Crystal; Space group; System; Method; Result
Pt9Zn2Sn intermetallic; P4/mmm, no. 123; neutral Zn-site vacancy, 24-atom cell; HSE06 hybrid DFT; DOS near EF (about ±0.4 eV) 0.569 states/eV per atom
YAg5 intermetallic; F-43m, no. 216; -; HSE06 hybrid DFT; DOS near EF (about ±0.4 eV) 0.440 states/eV per atom
Y5Sc3 intermetallic; P4mm, no. 99; neutral Sc-on-Y antisite (site 2 of 4), 32-atom cell; r2SCAN meta-GGA; DOS near EF (about ±0.4 eV) 1.746 states/eV per atom
strontium hafnium aluminum oxide (Sr3HfAl2O9); P-3m1, no. 164; neutral Sr-site vacancy (site 2 of 2), 45-atom cell; DFT (PBEsol); DOS near EF (about ±0.4 eV) 0.711 states/eV per atom
Ca2ScPd4Ge3; P-4m2; Sb substituting for Ge (8-fold site), 6.67% Sb; HSEsol; DOS near EF (about ±0.4 eV) 0.401 states/eV per atom
niobium titanium carbide (NbTi2C3); P-3m1, no. 164; neutral Ti-site vacancy, 24-atom cell; r2SCAN meta-GGA; DOS near EF (about ±0.4 eV) 0.281 states/eV per atom
cesium uranium silver selenide (CsUAgSe3); Cmcm, no. 63; -; EV93; "DOS near EF (about ±0.4 eV) 0.606 states/eV per atom; spin polarization ratio near the Fermi energy 99.96 %; largest local magnetic moment (spin contribution) 2.135 μB"
ytterbium orthovanadate (YbVO4); I41/amd, no. 141; -; DFT (PBEsol); "DOS near EF (about ±0.4 eV) 1.351 states/eV per atom; spin polarization ratio near the Fermi energy -85.52 %; largest local magnetic moment (spin contribution) 0.836 μB"